First-principles data

Within rev-vdW-DF2, octahydridosilsesquioxane (Si2O3H2) (remark: doubtful) is found to have a hole effective mass (harmonic mean over directions) of 6.628 m₀.

Within LDA, BaSrO4 in C2/m (at 12 GPa) is found to have a hole effective mass (harmonic mean over directions) of 2.403 m₀.

Within PBEsol, NaBiHf2O6 in C2/m (remark: doubtful) is found to have a hole effective mass (harmonic mean over directions) of 2.255 m₀.

Within r²SCAN, Ga4BP5 in I-4m2 is found to have a hole effective mass (harmonic mean over directions) of 0.241 m₀, a Hill shear modulus of 65.19 GPa, a Young's modulus (Voigt–Reuss–Hill average) of 160.1 GPa, a second-order elastic constant C11 of 190.9 GPa and a second-order elastic constant C12 of 32.88 GPa.

Pb4SnSe2Te3 in R3m was studied in revTPSS, where its hole effective mass (harmonic mean over directions) equals 0.168 m₀.

Within r2SCAN+rVV10, ZrSn2PtS8 in P3m1 (ε_[1-100] = +1%, uniaxial) is found to have a hole effective mass (harmonic mean over directions) of 2.097 m₀, a ΔE vs. the undeformed cell of 0.906 meV/atom and a uniaxial tensile stress (negative in compression) of 1.382 GPa.

Within GLLB-SC, CaInAlSe4 in I-4 (under biaxial strain of +2% in the (100) plane, other dimensions fixed) (remark: doubtful) is found to have a hole effective mass (harmonic mean over directions) of 1.675 m₀.

Within PBEsol, FrRb2TaTe4 in P-42c (P222 site ordering, fraction of unlike pairs = 33%) is found to have a hole effective mass (harmonic mean over directions) of 0.889 m₀ and an energy relative to the I-42m ordering of 4.667 meV/atom.

Within HSE06, cubic potassium metatantalate (remark: doubtful) is found to have a hole effective mass (harmonic mean over directions) of 1.430 m₀.

α-MoO3 in Pnma was studied in LDA, where its hole effective mass (harmonic mean over directions) equals 1.620 m₀.

BaSrSe2O8 in P-3m1 was studied in r²SCAN (remark: doubtful), where its hole effective mass (harmonic mean over directions) equals 3.070 m₀.

Within TM, w-aluminium nitride is found to have a hole effective mass (harmonic mean over directions) of 0.692 m₀.

Within r²SCAN, C6H5NSe3 in P21/m (external pressure of 1 GPa) is found to have a hole effective mass (harmonic mean over directions) of 1.817 m₀.

Mg3Cd2BeSe6 in P3m1 was studied in GLLB-SC, where its hole effective mass (harmonic mean over directions) equals 0.506 m₀.

NaAg2PCl6 in R3 was studied in r2SCAN+D3(BJ), where its hole effective mass (harmonic mean over directions) equals 1.240 m₀.

MgCd3SSe3 in P3m1 (under biaxial strain of -4.5% in the (0001) plane, other dimensions fixed) was studied in vdW-DF3-opt1, where its hole effective mass (harmonic mean over directions) equals 0.277 m₀.

Within AK13, C18H14O2Se2 in P-1 ((001) in-plane biaxial strain of -1.5%) (remark: doubtful) is found to have a hole effective mass (harmonic mean over directions) of 2.691 m₀.

C2HgN2Se2 in C2/m (at 1 GPa) was studied in r2SCAN+D3(BJ), where its hole effective mass (harmonic mean over directions) equals 0.884 m₀.

C6H4S4 in P21/c (at 3 GPa) was studied in r2SCAN+rVV10, where its hole effective mass (harmonic mean over directions) equals 1.563 m₀.

Within r2SCAN+D3(BJ), CH2ClI in Pna21 (-1% biaxial strain in the (001) plane) is found to have a hole effective mass (harmonic mean over directions) of 2.602 m₀.

HAlTeO5 in C2/c was studied in PBEsol (remark: doubtful), where its hole effective mass (harmonic mean over directions) equals 3.462 m₀.

Within PBEsol, Pt2Ge2TeSe in P21 (ε_[010] = -2%, uniaxial) (remark: doubtful: the gap is so narrow that the bands may be inverted) is found to have a hole effective mass (harmonic mean over directions) of 0.231 m₀.

Within r²SCAN, K2Cd2STeSe in Cm (under biaxial strain of +1.5% in the (001) plane, other dimensions fixed) (remark: doubtful) is found to have a hole effective mass (harmonic mean over directions) of 0.592 m₀.

Within MS2, Cs2PbHgCl6 in Fm-3m (ε_[111] = -2.4%, uniaxial) is found to have a hole effective mass (harmonic mean over directions) of 0.481 m₀.